First-principles data

Within CHGNet 0.3.0 (machine-learned potential), Mo2GaC [P-6m2] (+1.5% shear strain between [1-100] and [11-20]) is found to have an energy relative to the unstrained cell of 0.176 meV/atom and a shear stress of 0.384 GPa.

AgFe2SbTe4 [I-42m, no. 121] was studied in hybrid DFT (HSE06) (remark: not the ground state), where its net magnetic moment equals 1.00 μB per atom.

Within PET-MAD-S 1.6 (machine-learned potential), LaRu2Ge [Cmcm] is found to have a lowest optical phonon at the zone centre (negative if imaginary) of 61.57 cm⁻¹.

Hf2CrRh [P4/mmm, no. 123] (on the lattice of Ti2CrRh) was studied in DFT (PBEsol), where its density of states within about 0.2 eV of the Fermi level equals 0.716 states/eV per atom and its mean Fermi velocity equals 3.584 10⁵ m/s.

SrSnTi2O6 [R3, no. 146] (on the lattice of SrSnHf2O6) was studied in DD-r2SCANH, where its theoretical smallest direct gap equals 3.123 eV.

Within DFT (r2SCAN), Lu2NiAl4Si2 [I4/mmm, no. 139] is found to have a formation energy of -0.62 eV per atom.

Within BEEF-vdW, Rb3NbTe4 [I-43m, no. 217] is found to have a volume of 45.5 Å³ per atom.

Within DFT (PBEsol), NpAu2Sn2 [I4/mmm, no. 139] (remark: not the ground state) is found to have a formation energy of 0.06 eV per atom.

RuGeO4 [Cmmm] was studied in PET-OMAD-S (machine-learned potential), where its lowest optical phonon at the zone centre (negative if imaginary) equals 48.76 cm⁻¹.

Mg2Zn3Se2O3 [P1, no. 1] (on the lattice of Mg2Zn3S2O3) was studied in hybrid DFT (HSE06), where its theoretical smallest direct gap equals 2.470 eV and its hole mass (harmonic mean over directions) equals 1.970 m_e.

TaMo6Cr [Cmmm] was studied in HISS, where its theoretical band gap equals 0.00 eV.

CdRuGa [Cmcm, no. 63] was studied in DFT (PBEsol), where its theoretical band gap equals 0.00 eV.

Mg2CoAl [P63/mmc, no. 194] was studied in WC, where its density of states within about 0.2 eV of the Fermi level equals 0.765 states/eV per atom.

ordered La4PtSeTe0.5S1.5 [C2/m, no. 12] (-1.5% biaxial strain in the (100) plane) was studied in r2SCAN+SOC, where its density of states within about 0.4 eV of the Fermi level equals 0.615 states/eV per atom.

Hf3V2C3N2 [I4/mmm, no. 139] was studied in DFT (r2SCAN), where its density of states within about 0.2 eV of the Fermi level equals 0.468 states/eV per atom.

MoCu3Co2 [P-6m2, no. 187] was studied in HLE17, where its net magnetic moment equals 0.55 μB per atom.

Mn2Rh4NiPd [Cmmm, no. 65] was studied in DFT (PBEsol), where its volume equals 12.9 Å³ per atom.

AsP3 [R3m, no. 160] (-0.75% biaxial strain in the (0001) plane) was studied in rev-vdW-DF2 (remark: doubtful: it relaxed to a cell whose proportions differ from the given one's by over 8%), where its density of states within about 0.2 eV of the Fermi level equals 0.182 states/eV per atom, its mean Fermi velocity equals 6.535 10⁵ m/s, its energy relative to the unstrained cell equals 0.985 meV/atom and its mean in-plane stress, positive in tension equals -1.037 GPa.

ordered In0.875Al0.125Sb [Amm2, no. 38] was studied in hybrid DFT (HSE06), where its theoretical band gap equals 0.51 eV.

Within DFT (r2SCAN), ScZn3AlO6 [R3m] (at 4.5 GPa) is found to have a lattice constant a of 3.194 Å, a lattice constant c of 40.91 Å, a density of 5.016 g/cm³, a mean distance to the nearest neighbour of 1.930 Å, a shortest distance from Al to its first shell of neighbours of 1.844 Å and a longest distance from Al to its first shell of neighbours of 1.875 Å.

MoO2 [Pa-3, no. 205] (+2.4% shear strain between [001] and [110]) was studied in DFT (r2SCAN), where its net magnetic moment equals 0.67 μB per atom.

Within DFT (r2SCAN), NbSi3C2Ge2 [P-4m2, no. 115] is found to have a formation energy of 0.12 eV per atom.

Within rVV10, C13H17F2N5O2Pt [P-1, no. 2] is found to have a lowest optical phonon at the zone centre (negative if imaginary) of 34.70 cm⁻¹.

Within rVV10, NiSbSe4 [C2/m, no. 12] (at 2 GPa) is found to have a density of states within about 0.2 eV of the Fermi level of 0.591 states/eV per atom.